Calculated properties

* α-cristobalite SiO₂(101) slab with 4.9 single Si–OH groups per square nanometer of surface, reaction O-H* + SiH3(NEt2) → O-SiH3* + HNEt2 (first ligand exchange), slab area 1.63 nm² per cell: HSE06-D3(BJ)//r2SCAN+rVV10 (remark: r2SCAN+rVV10 missed its lab check on barriers) E(TS) − E(adsorbed reactants) 0.31 eV, ΔETS (vs. separated reactants) -0.53 eV, transition-state energy relative to the adsorbed products 0.88 eV, overall barrier for reaction and desorption, taken as the largest uphill energy difference from any earlier to any later state 0.72 eV
* otherwise hydrogen-terminated Si(001)-2×1 surface, reaction F* + H* → HF(g) (recombinative desorption) at facing atoms of two dimer rows (Si-F and Si-H), slab area 2.36 nm² per cell: r2SCAN+rVV10 (remark: this method missed its lab check on barriers) activation energy 3.34 eV, transition-state energy relative to the adsorbed products 0.02 eV, overall barrier for reaction and desorption, taken as the largest uphill energy difference from any earlier to any later state 3.37 eV
* Si₀.₅Ge₀.₅(100) with each Si–Ge dimer capped by OH at Si and H at Ge, alternating sides along the row, etch step (*Ge)2(*GeH)Si(OH) + HF(g) + HF(g) → (*Ge)2(*GeH)SiF + HF(g) + H2O(g) (HF replacing OH, with a second HF as the proton's relay), central Si with r(Si–O) = 1.66 Å and r(Si–Ge) = 2.39, 2.39, 2.46 Å before reaction, scissile bond 1.66 Å, A_cell = 1.22 nm²: RPBE//r2SCAN+rVV10 (remark: r2SCAN+rVV10 missed its lab check on barriers; one random arrangement of the alloy) E(TS) − E(adsorbed reactants) 0.96 eV, overall reaction barrier, taken as the greatest climb from any state to a later one on the energy profile including desorption 0.96 eV
* β-Si₃N₄(0001) with NH₂ at 6.0 × 10¹⁴ cm⁻² and NH at 6.0 × 10¹⁴ cm⁻², reaction N-GaEt2* + N2H4 → N-GaEt(NHNH2)* + C2H6 (co-reactant's ligand exchange; following N-H* + GaEt3 → N-GaEt2* + C2H6; the grafted Ga is bonded to one N and one NH2 of the surface), slab area 1.50 nm² per cell: HSE06-D3(BJ)//r2SCAN+rVV10 with a CCSD(T) cluster correction (remark: r2SCAN+rVV10 missed its lab check on barriers) E(TS) − E(adsorbed reactants) 1.92 eV, ΔETS (vs. separated reactants) 1.37 eV, activation energy of the back reaction from an intermediate 2.31 eV
* AlN(101̄0) with Al-OH and N-H surface groups, one on each top Al and N atom, reaction O-H* + Si2Cl6 → O-Si(SiCl3)Cl2* + HCl (first ligand exchange; SiCl3 = trichlorosilyl), periodic surface cell, 0.93 nm²: RPBE//r2SCAN+rVV10 (remark: r2SCAN+rVV10 missed its lab check on barriers; a barrierless path may exist; a lower path may exist) reaction barrier, largest energy increase from a minimum to a saddle 0.40 eV, energy of the transition state above the separated reactants 1.17 eV, reverse barrier (largest rise from a minimum to a saddle) 0.61 eV, energetic span of the reaction path, desorption included (largest rise from any state to a later one) 1.17 eV
* clean GaAs(001)-β2(2×4), reaction PH3(g) → PH2* + H* (dissociative adsorption) at the two atoms of one dimer (bare As and bare As), top-layer dimer, 2.55 nm² cell: ωB97M-V//r2SCAN+rVV10 (remark: r2SCAN+rVV10 missed its lab check on barriers) reaction barrier, largest energy increase from a minimum to a saddle 1.84 eV
* uncovered InP(110) surface, reaction MeOH → OMe* + H* (dissociative adsorption), periodic surface cell, 1.47 nm²: rev-vdW-DF2//r2SCAN+rVV10 (remark: r2SCAN+rVV10 missed its lab check on barriers) surface reaction barrier from the adsorbed reactant, E_act 1.40 eV, energy of the transition state above the separated reactants 0.53 eV, reverse activation barrier Ea(rev) 0.90 eV
* Ge(111), with one H on each top Ge atom, etch step (*Ge)SiBr3 + H2O(g) → *GeH + SiBr3(OH)(g) (H2O breaking the last Si-Ge back bond), 1.25 nm² cell: r2SCAN+rVV10 (remark: this method missed its lab check on barriers) E(TS) − E(adsorbed reactants) 1.65 eV, ΔETS vs. isolated reactants 1.42 eV, transition-state energy relative to the adsorbed products 2.13 eV, overall reaction barrier, taken as the greatest climb from any state to a later one on the energy profile including desorption 1.65 eV
* LiF (100), ligand transfer F* + SnCl2 → Cl* + SnFCl, which hands Cl to a top Li atom (originally bonded to 5 F), 1.18 nm^2 surface supercell: RPBE//r2SCAN+rVV10 (remark: r2SCAN+rVV10 missed its lab check on barriers; no saddle was found; the product has a lower form) forward activation barrier starting from the adsorbed reactant 1.96 eV
* bare α-Al2O3(0001), etch step Cl2(g) → Cl (on 1 Al) + Cl (on 1 O), with the surface's O-Al formed (Cl2 breaking its Cl-Cl bond), 1.37 nm² cell: ωB97M-V//r2SCAN+rVV10 (remark: not checked against measurements) forward activation barrier starting from the adsorbed reactant 0.43 eV, ΔETS (relative to the separated reactants) 0.06 eV, barrier height for the reverse reaction 0.97 eV
* non-crystalline Zn₂SiO₄, reaction Si-O + H2 → Si-H + H-O of one molecule with one Si-O bond, reaction at the bond whose TS lies lowest of those examined: rev-vdW-DF2 on r2SCAN+rVV10 geometries (remark: barely checked against measurements; a learned potential made the glass; probably about 0.2 eV too low, to judge by coupled cluster on molecules; the search is unsure in glasses with a metal; reducing the cations instead may be far more favourable; a higher saddle may lie on the way; includes the molecule's move from another atom, where it may react more easily) activation energy relative to the molecule's lowest-energy state next to the bond 0.95 eV